Simulation summary

Compound	Case	Theory	Remark	²H quadrupole coupling C_Q (eQV_zz/h) [MHz]	EFG tensor asymmetry
a-InGaZnO4 obtained at a quenching rate of 3 K ps⁻¹	H atom (neighbours Ga at 1.56 Å (which has 3 O), Zn at 2.23 Å (4 O); nearest O at 2.52 and 2.56 Å) at an O vacancy holding one H (charge +1; as H on metal; the missing O was bonded to 1 Ga and 2 Zn; nearest metals Ga at 1.5 Å, Zn at 2.0 Å, Zn at 2.6 Å, Ga at 2.9 Å and Ga at 2.9 Å)	HSE06 on r2SCAN geometries	such values missed their lab check, which had only other elements; a learned potential made the glass; includes a lasting rearrangement of the glass	0.071	0.16
amorphous oxide of In and Ga in the atomic ratio 2:1	H atom (of a hydroxyl; nearest O at 0.995 and 1.63 Å; its O has In at 2.08 Å (which has 6 O), In at 2.18 Å (5 O)) at interstitial H (charge -1; as a hydroxyl; nearest metals In at 2.5 Å, Ga at 2.5 Å, In at 2.6 Å, In at 2.6 Å and In at 2.9 Å)	r2SCAN	such values missed their lab check, which had only other elements; a learned potential made the glass; it may ionize in a larger cell; metals trap two of the electrons, and in HSE06 such forms are almost never as stable as charge +1; includes a lasting rearrangement of the glass	0.195	0.10
amorphous In-Ga-Zn-O (In:Ga:Zn = 3:1:2)	H atom (neighbours In at 1.85 Å (which has 4 O), In at 1.99 Å (5 O); nearest O at 2.75 and 2.79 Å) at an O vacancy holding one H (charge +1; as H on metal; the missing O was bonded to 2 In, 1 Ga and 1 Zn; nearest metals In at 2.0 Å, In at 2.2 Å, Ga at 2.3 Å, Zn at 2.9 Å and Ga at 3.3 Å)	LAK on r2SCAN geometries	such values missed their lab check, which had only other elements; a learned potential made the glass	0.060	0.22
amorphous oxide of Ga and Zn in the atomic ratio 1:5	H atom (of a hydroxyl; nearest O at 0.969 and 2.57 Å; its O has Zn at 2.01 Å (which has 4 O), Zn at 2.09 Å (4 O), Zn at 2.18 Å (4 O)) at interstitial H (charge +1; as a hydroxyl; nearest metals Zn at 2.6 Å, Zn at 2.7 Å, Zn at 2.8 Å, Zn at 3.0 Å and Zn at 3.0 Å)	LAK on r2SCAN geometries	such values missed their lab check, which had only other elements; a learned potential made the glass; includes a lasting rearrangement of the glass	0.293	0.02
amorphous In-Ga-Zn oxide (In:Ga:Zn = 5:1:6)	H atom (of a hydroxyl; nearest O at 0.998 and 1.63 Å; its O has Zn at 2.15 Å (which has 5 O), Zn at 2.20 Å (5 O), In at 2.25 Å (5 O), In at 2.61 Å (6 O)) at interstitial H (charge -1; as a hydroxyl; nearest metals Zn at 2.3 Å, Zn at 2.3 Å, Zn at 2.5 Å, In at 2.6 Å and Ga at 2.7 Å)	LAK on r2SCAN geometries	such values missed their lab check, which had only other elements; a learned potential made the glass; it may ionize in a larger cell; metals trap two of the electrons, and in HSE06 such forms are almost never as stable as charge +1; includes a lasting rearrangement of the glass	0.197	0.08
amorphous In-Ga-Zn-O (In:Ga:Zn = 2:1:1)	H atom (neighbours In at 1.75 Å (which has 3 O), In at 2.13 Å (5 O); nearest O at 2.60 and 2.63 Å) at interstitial H (charge -1; as H on metal; nearest metals In at 1.7 Å, In at 2.1 Å, Zn at 2.5 Å, In at 3.2 Å and In at 3.4 Å)	r2SCAN	such values missed their lab check, which had only other elements; a learned potential made the glass; usually not the lowest form at this charge; includes a lasting rearrangement of the glass	0.063	0.25
amorphous Ga2O3	H atom (neighbours Ga at 1.71 Å (which has 4 O), Ga at 1.77 Å (4 O); nearest O at 2.65 and 2.66 Å) at an O vacancy holding one H (charge +1; as H on metal; the missing O was bonded to 3 Ga; nearest metals Ga at 1.7 Å, Ga at 1.9 Å, Ga at 2.5 Å, Ga at 3.1 Å and Ga at 3.5 Å)	r2SCAN	such values missed their lab check, which had only other elements; a learned potential made the glass	0.063	0.38
amorphous In-Ga-Zn-O (In:Ga:Zn = 1:3:6)	H atom (neighbours Zn at 1.70 Å (which has 3 O), Zn at 1.75 Å (3 O); nearest O at 2.55 and 2.65 Å) at interstitial H (charge -1; as H on metal; nearest metals Zn at 1.7 Å, Zn at 1.7 Å, Zn at 2.9 Å, Ga at 3.0 Å and Zn at 3.3 Å)	LAK on r2SCAN geometries	such values missed their lab check, which had only other elements; a learned potential made the glass; usually not the lowest form at this charge; includes a lasting rearrangement of the glass	0.062	0.17